Computed values

a collision-limit estimate on ωB97M(2)//PBE0-D3(BJ) gives the gas-phase reaction SiH3(NiPr2) → SiH2(NiPr2) + H (remark: not checked against measurements) an upper limit of log10 k∞ (k∞ in s⁻¹) at 200 °C of -24.5, an upper limit of log10 k∞ (k∞ in s⁻¹) at 300 °C of -17.3 and an upper limit of log10 k∞ (k∞ in s⁻¹) at 400 °C of -12.2.